Simulation summary

Within r2SCAN meta-GGA, hexagonal Pt3Rh (P6_3/mmc) is found to have a volume of 15.0 Å³/atom.